| formula | space group | system | method | remark | result |
|---|---|---|---|---|---|
| orthorhombic AlY2 | No. 62 | (001) surface, t_film = 14.1 Å | optB88-vdW | - | calculated electronic band gap 0.00 eV |
| tetragonal Zn2CdMgS4 | No. 121 | Zn-site Hg, 1 of 8 replaced | PBEsol | - | ΔE_sub 1.28 eV |
| tetragonal SnSc2Mg | No. 123 | neutral Sn vacancy, periodic cell with 32 atoms | r2SCAN+D3(BJ) | - | mean density of states in a window of roughly ±0.4 eV centred on EF 0.976 states/eV per atom |
| monoclinic SnCd4GeO8 | No. 12 | neutral O vacancy (next to 1 Ge), periodic cell with 28 atoms | LDA | - | calculated electronic gap between occupied and empty levels 0.000 eV |
| trigonal MnMg2I6 | No. 162 | - | HSE06 | - | calculated electronic band gap 3.79 eV |
| tetragonal AuZr3 | No. 123 | - | LDA | doubtful | average band velocity magnitude at EF 2.738 10⁵ m/s |
| hexagonal Al3Cu2La | No. 191 | Cu-site Co, 1 of 18 replaced | HSE06 | doubtful: it includes the strain energy of another functional's geometry | ΔE_sub 0.59 eV |
| rhombohedral Sc4YMgSe8 | No. 160 | neutral Mg antisite on the Se site (next to 1 Mg and 3 Sc), periodic cell with 28 atoms | r2SCAN | - | mean radial shift ⟨Δr⟩ of the defect's first neighbours (negative if inward) 0.564 Å; maximum atomic displacement in the host lattice 2.105 Å |
| trigonal V2UO6 | No. 162 | - | PBEsol+SOC | - | magnetic moment per atom 0.42 μB/atom |
| orthorhombic ordered Ta0.25Nb0.75O2 | No. 71 | - | optPBE-vdW | - | mean density of states in a window of roughly ±0.4 eV centred on EF 0.349 states/eV per atom |
| rhombohedral ordered Hf0.875Ti0.125C | No. 166 | Hf-site Zr (site 2 of 4), 1 of 21 replaced | HSE06 | doubtful: it includes the strain energy of another functional's geometry | ΔE_sub 0.11 eV |
| orthorhombic VTiO4 | No. 51 | - | PBEsol | without LO-TO splitting | highest optical phonon frequency at Γ 625 1/cm |
| tetragonal Hg2CdSnS4 | No. 82 | - | HSEsol | - | calculated electronic band gap 1.48 eV |
| tetragonal Ni4CoFe2 | No. 139 | - | vdW-DF-cx | - | mean density of states in a window of roughly ±0.4 eV centred on EF 1.371 states/eV per atom; DOS spin polarization near EF -35.21 %; maximum site-projected spin moment 2.391 μB |
| tetragonal InZn2Au2 | No. 139 | neutral In vacancy, periodic cell with 25 atoms | r2SCAN | - | mean radial shift ⟨Δr⟩ of the defect's first neighbours (negative if inward) 0.108 Å; maximum atomic displacement in the host lattice 0.158 Å |
| orthorhombic Cd3Se2Te | No. 44 | (010) surface, t_film = 6.6 Å | PET-OMat-S (machine-learned potential) | - | E_surf 0.28 J/m^2 |
| trigonal Sn5Cu4Au2Pd | No. 156 | - | r2SCAN | - | mean density of states in a window of roughly ±0.4 eV centred on EF 0.394 states/eV per atom |
| trigonal Cr5Ba5O14 | No. 164 | O-site S (2-fold site), 1 of 14 replaced | HSE06 | not the ground state; doubtful | calculated largest spacing between adjacent energy levels near the Fermi level 1.518 eV |
| tetragonal BaLi2As2 | No. 139 | (100) surface, t_film = 6.7 Å | PET-MAD-S 1.6 (machine-learned potential) | - | E_surf 0.96 J/m^2 |
| monoclinic Ga6ZnCa2 | No. 12 | (110) surface, t_film = 10.1 Å | HISS | - | calculated electronic band gap 0.00 eV |
| tetragonal SnSrLi2Se4 | No. 121 | (100) surface, t_film = 7.0 Å | TASK | - | calculated electronic band gap 3.12 eV |
| trigonal PbPtAsO6 | No. 149 | neutral As self-interstitial, periodic cell with 27 atoms | PBEsol | - | mean density of states in a window of roughly ±0.4 eV centred on EF 0.011 states/eV per atom |
| orthorhombic Ru5Si3 | No. 55 | - | BLYP | - | mean density of states in a window of roughly ±0.4 eV centred on EF 0.790 states/eV per atom |
| Mg2Cd2ZnTe5 | I-4m2 | - | PBEsol | - | bulk modulus 41 GPa |
| orthorhombic Zn2YGe2 | No. 63 | (001) surface, t_film = 4.0 Å | HISS | doubtful | mean density of states in a window of roughly ±0.2 eV centred on EF 0.281 states/eV per atom |
| tetragonal BiGaPt2Zr2 | No. 122 | (110) surface, t_film = 4.5 Å | HSE06 | doubtful: it includes the strain energy of another functional's geometry | E_surf 1.61 J/m^2 |
| Sn2SSe | Pmc21 | sheet, 1 layer | HSE06@PBE | - | calculated minimum vertical band gap 2.036 eV |
| monoclinic Ni8Ir2Fe | No. 12 | - | PBEsol | without LO-TO splitting | highest optical phonon frequency at Γ 272 1/cm |
| monoclinic GaAlInSe3 | No. 8 | - | rev-vdW-DF2 | - | electron band mass 0.23 m0 |
| PtPd4InGe | P4/mmm | Al substituting for Pt, 1 in 4 | r2SCAN | - | mean density of states in a window of roughly ±0.4 eV centred on EF 0.221 states/eV per atom |
| cubic CuTi3 | No. 223 | neutral Ti antisite on the Cu site, supercell size: 32 atoms, chemical potential limit: Ti-rich | r2SCAN+rVV10 | doubtful: it includes the strain energy of another functional's geometry | E_form 1.05 eV |
| tetragonal Bi2Sr5O2 | No. 123 | - | HSE06 | - | calculated largest spacing between adjacent energy levels near the Fermi level 1.199 eV; calculated electronic gap between occupied and empty levels 1.199 eV |